Computed values

When Dy$_4$PdGa$_{12}$ in Im$\bar{3}$m is calculated with DFT (r2SCAN), the density of states at the Fermi energy is 0.18 per eV per atom.
We ran DFT (r2SCAN) on La$_2$AgCuO$_2$S$_2$ in P$\bar{4}$m2 and found that its nearest-neighbour La–O distance is 2.37 angstrom, its nearest-neighbour Ag–S distance is 2.55 angstrom and its nearest-neighbour Cu–S distance is 2.55 angstrom.
When HfTaAs in Pnma is calculated with DFT (r2SCAN), the avg. Bader charge (Hf) is 1.31 e, the avg. Bader charge (Ta) is 0.33 e and the avg. Bader charge (As) is -1.64 e.
We ran r2SCAN+rVV10 on MnFeTe$_4$ in C2/m and found that its avg. Bader charge (Mn) is 0.84 e, its avg. Bader charge (Fe) is 0.56 e and its avg. Bader charge (Te) is -0.35 e.
When the 119Sn Mössbauer spectrum of Au$_7$Sn in C2/m is calculated with DFT (r2SCAN), the δ(Sn) relative to CaSnO$_3$ or SnO$_2$ is 2.27 mm/s, the Sn quadrupole splitting is -0.19 mm/s, the EFG V$_{zz}$ (Sn) is 2.15 ×10²¹ V/m² and the asymmetry parameter of the electric field gradient at Sn is 0.75.
We ran r2SCAN+U on CuMg$_2$Nb$_2$O$_8$ in C2/c and found that its theoretical direct band gap is 2.03 eV.
When NiRuIr$_2$ in Pmmm is calculated with DFT (r2SCAN), the Fermi-level DOS projected onto Ni 3d orbitals (per eV per Ni atom) is 1.13, the Fermi-level DOS projected onto Ru 4d orbitals (per eV per Ru atom) is 0.90 and the Fermi-level DOS projected onto Ir 5d orbitals (per eV per Ir atom) is 0.85.
We ran DFT (r2SCAN) on CoNiPd$_4$ in Cmmm and found that its enthalpy of formation is -0.02 eV per atom.
When Cs$_3$CmSb$_2$O$_6$ in P$\bar{3}$m1 is calculated with DFT (r2SCAN), the theoretical band gap with SOC is 2.45 eV.
When chromium orthoniobate in Pbcn is calculated with r2SCAN+U, the E above hull is 0.0 meV/atom and the theoretical density is 5.37 g/cm^3.
When ScHf2Ti3N6 in C2/m is calculated with DFT (r2SCAN), the unscreened free-carrier plasma energy ħω_p is 5.79 eV, the unscreened plasma energy (minimum over polarisation directions) is 5.22 eV, the lowest plasmon energy ħω_pl is 15.28 eV, the negative of the ratio of the real to the imaginary part of the permittivity at 633 nm is 2.4, the fraction of incident sunlight absorbed by an opaque specimen is 27 % and the visible transmittance T$_{vis}$ at a film thickness of 10 nm is 68 %.
We ran DFT (r2SCAN) on Zr3MnGa3 in C2/m and found that its largest spin magnetic moment in an atom-centered sphere is 3.45 μB.
We ran r2SCAN+rVV10 on Cm$_2$TeI$_2$ in R$\bar{3}$m and found that its Cm 6d PDOS at E$_F$ (states/eV/Cm atom) is 0.57, its Cm 5f PDOS at E$_F$ (states/eV/Cm atom) is 0.28, its Fermi-level DOS projected onto Te 5s orbitals (per eV per Te atom) is 0.001, its Fermi-level DOS projected onto Te 5p orbitals (per eV per Te atom) is 0.021 and its Fermi-level DOS projected onto I 5p orbitals (per eV per I atom) is 0.029.
When CaCu5-type SrCu$_5$ in P6/mmm is calculated with DFT (r2SCAN), the imaginary part of the interband dielectric function at 0.5 eV is 75, the imaginary part of the interband dielectric function at 0.75 eV is 34, the imaginary part of the interband dielectric function at 1 eV is 25, the imaginary part of the interband dielectric function at 1.25 eV is 20, the imaginary part of the interband dielectric function at 1.5 eV is 13 and the imaginary part of the interband dielectric function at 2 eV is 9.8.
When Rh$_2$InGa in P4/mmm is calculated with DFT (r2SCAN) (remark: metallic, and in good metals electrons carry most of the heat), the ratio of bulk modulus to shear modulus is 2.51, the speed of longitudinal sound waves is 5.16 km s⁻¹, the transverse speed of sound is 2.63 km s⁻¹, the mean acoustic wave velocity is 2.95 km s⁻¹, the T$_D$ is 356 K and the minimum lattice thermal conductivity κ$_{min}$ is 0.95 W/(m·K).
We ran DFT (r2SCAN) on Mg2Pt2Al3 in C2/m and found that its Pt 5d PDOS per atom integrated over occupied states is 9.2, its centre of gravity of the occupied Pt 5d states with respect to the Fermi energy is -4.27 eV, its Al 3p PDOS per atom integrated over occupied states is 2.5 and its centre of gravity of the occupied Al 3p states with respect to the Fermi energy is -3.76 eV.